At the r2SCAN meta-GGA level, an O dopant on a C site in Nb$_2$C (niobium hemicarbide) (P$\bar{3}$m1) (1 in every 9 substituted) shows a D(E) averaged from about 0.4 eV below to about 0.4 eV above E$_F$ of 0.404 states/eV per atom.

According to HSE06 hybrid DFT, a neutral Ga vacancy in Ti$_2$Ga (I4/mmm) (27-atom simulation cell) has a D(E) averaged from about 0.4 eV below to about 0.4 eV above E$_F$ of 0.324 states/eV per atom.

According to DFT (PBEsol), a neutral Mg vacancy (site 2 of 3) in CaMg5Sc4 (P4/mmm) (40-atom cell) has a D(E) averaged from about 0.4 eV below to about 0.4 eV above E$_F$ of 1.109 states/eV per atom.

According to r2SCAN meta-GGA, a neutral Al-on-Hf antisite defect (site 4 of 5) in Hf$_{12}$ZrAl$_3$ (P4/mmm) (32-atom simulation cell) has a D(E) averaged from about 0.4 eV below to about 0.4 eV above E$_F$ of 0.905 states/eV per atom.

According to DFT (PBEsol), a neutral Ba vacancy in NaBa3IrO6 (R-3c) (44-atom cell) (remark: doubtful: two programs disagree under PBEsol) has a D(E) averaged from about 0.4 eV below to about 0.4 eV above E$_F$ of 0.374 states/eV per atom, a M$_{tot}$ per cell of 9.999 Bohr magnetons and a largest local magnetic moment (spin contribution) of 1.070 Bohr magnetons.

At the r2SCAN+SOC level, Ni substituting for Cu in Co2CuAl3 (P4/mmm) (1 in 4) shows a D(E) averaged from about 0.4 eV below to about 0.4 eV above E$_F$ of 0.392 states/eV per atom.

According to vdW-DF-cx, a Pb dopant on a Bi site in PtBiSe (P2$_1$3) (1 in every 8 substituted) has a D(E) averaged from about 0.4 eV below to about 0.4 eV above E$_F$ of 0.429 states/eV per atom.

At the r2SCAN+D3(BJ) level, an As dopant on a S site (next to 3 Re) in Re$_3$SnS$_4$Te$_4$ (R3m) (1 in every 16 substituted) shows a D(E) averaged from about 0.4 eV below to about 0.4 eV above E$_F$ of 0.398 states/eV per atom.

According to HSE06 hybrid DFT, a neutral O interstitial in SrMnAsO6 (P312) (27-atom cell) has a D(E) averaged from about 0.4 eV below to about 0.4 eV above E$_F$ of 0.057 states/eV per atom, a spin polarization near the Fermi level of 97.58 %, a M$_{tot}$ per cell of 6 Bohr magnetons and a largest local magnetic moment (spin contribution) of 2.677 Bohr magnetons.

According to r2SCAN+SOC, a neutral Au interstitial in Zr4Au3In (P4/mmm) (32-atom cell) has a D(E) averaged from about 0.4 eV below to about 0.4 eV above E$_F$ of 0.845 states/eV per atom.

At the rMS-RPBEl level, La$_4$As$_2$TeS (Imma) shows a D(E) averaged from about 0.4 eV below to about 0.4 eV above E$_F$ of 0.414 states/eV per atom.

At the r2SCAN+rVV10 level, Au substituting for Cu (site 2 of 2) in Cu3Sn (I4/mmm) (1 in 24) shows a D(E) averaged from about 0.4 eV below to about 0.4 eV above E$_F$ of 0.256 states/eV per atom.